Computed values

When a K_Ga center in zinc-blende gallium arsenide is calculated with r2SCAN with HSE06 band edges (remark: unreliable, as a larger cell changes the relaxation energy greatly), the lattice reorganization energy λ (h⁺ capture, initial q = -2) is 0.34 eV.

We ran HISS on a nearest-neighbor S_C–V_Si pair in 4H-silicon carbide in P6_3mc, No. 186 (hk pair with h on the Si sublattice and k on the C sublattice, net magnetic moment 1 μB when the charge is +1 and 2 μB when it is 0) (remark: the spin is unsure; may be a broken-symmetry spin state; such values missed their lab check) and found that its E(q = +1, Req of q = 0) − E(q = +1, Req of q = +1) is 0.48 eV, its SHR in charge state +1, from the geometry of charge state 0 is 7.1, its effective mode energy in charge state +1, one-dimensional +1/0 configuration coordinate is 62 meV, its E(q = 0, Req of q = +1) − E(q = 0, Req of q = 0) is 0.42 eV, its SHR in charge state 0, from the geometry of charge state +1 is 6.2 and its effective mode energy in charge state 0, one-dimensional +1/0 configuration coordinate is 60 meV.

When a Cu_i center in sapphire (alumina) (spin state with total moment 2 μB for defect charge +3 and 1 μB for defect charge +2) is calculated with r²SCAN (remark: such values missed their lab check), the E(q = +3, Req of q = +2) − E(q = +3, Req of q = +3) is 1.04 eV, the SHR in charge state +3, from the geometry of charge state +2 is 14, the effective mode energy in charge state +3, one-dimensional +3/+2 configuration coordinate is 64 meV, the E(q = +2, Req of q = +3) − E(q = +2, Req of q = +2) is 1.19 eV, the SHR in charge state +2, from the geometry of charge state +3 is 16 and the effective mode energy in charge state +2, one-dimensional +3/+2 configuration coordinate is 67 meV.

We ran HSE06 on S on O's site in HfZrO4 in Pc (on the O site with 2 Hf + 1 Zr neighbours at a mean 2.11 Å, net spin 1 μB at charge +1 and 0 μB at charge 0) (remark: one charge is never the lowest (negative U); such values missed their lab check) and found that its E(q = +1, Req of q = 0) − E(q = +1, Req of q = +1) is 0.91 eV, its SHR in charge state +1, from the geometry of charge state 0 is 26, its effective mode energy in charge state +1, one-dimensional +1/0 configuration coordinate is 27 meV, its E(q = 0, Req of q = +1) − E(q = 0, Req of q = 0) is 1.01 eV, its SHR in charge state 0, from the geometry of charge state +1 is 29 and its effective mode energy in charge state 0, one-dimensional +1/0 configuration coordinate is 28 meV.

When F on O's site in rutile TiO2 in P42/mnm (net spin 0 μB at charge +1 and 1 μB at charge 0) is calculated with DD-r2SCAN (remark: depends on the cell's size; such values missed their lab check), the E(q = +1, Req of q = 0) − E(q = +1, Req of q = +1) is 0.97 eV, the SHR in charge state +1, from the geometry of charge state 0 is 23, the effective mode energy in charge state +1, one-dimensional +1/0 configuration coordinate is 36 meV and the effective mode energy in charge state 0, one-dimensional +1/0 configuration coordinate is 32 meV.

When Au on Si's site next to interstitial Mn in diamond cubic Si in Fd-3m (net spin 4 μB at charge 0 and 5 μB at charge -1) is calculated with HISS (remark: such values missed their lab check), the E(q = 0, Req of q = -1) − E(q = 0, Req of q = 0) is 0.11 eV, the SHR in charge state 0, from the geometry of charge state -1 is 5.3, the effective mode energy in charge state 0, one-dimensional 0/-1 configuration coordinate is 20 meV, the E(q = -1, Req of q = 0) − E(q = -1, Req of q = -1) is 0.10 eV, the SHR in charge state -1, from the geometry of charge state 0 is 5.0 and the effective mode energy in charge state -1, one-dimensional 0/-1 configuration coordinate is 20 meV.

We ran HSE06 on a Pd_Mg center in rock-salt magnesium oxide (spin state with total moment 1 μB for defect charge -1 and 0 μB for defect charge -2) (remark: such values missed their lab check) and found that its E(q = -1, Req of q = -2) − E(q = -1, Req of q = -1) is 1.46 eV, its SHR in charge state -1, from the geometry of charge state -2 is 37, its effective mode energy in charge state -1, one-dimensional -1/-2 configuration coordinate is 33 meV, its E(q = -2, Req of q = -1) − E(q = -2, Req of q = -2) is 1.36 eV, its SHR in charge state -2, from the geometry of charge state -1 is 35 and its effective mode energy in charge state -2, one-dimensional -1/-2 configuration coordinate is 31 meV.

We ran HISS on an O_As center in B3 aluminum arsenide (spin state with total moment 0 μB for defect charge +1 and 1 μB for defect charge 0) (remark: such values missed their lab check) and found that its E(q = +1, Req of q = 0) − E(q = +1, Req of q = +1) is 0.60 eV, its SHR in charge state +1, from the geometry of charge state 0 is 25, its effective mode energy in charge state +1, one-dimensional +1/0 configuration coordinate is 24 meV, its E(q = 0, Req of q = +1) − E(q = 0, Req of q = 0) is 0.41 eV, its SHR in charge state 0, from the geometry of charge state +1 is 16 and its effective mode energy in charge state 0, one-dimensional +1/0 configuration coordinate is 25 meV.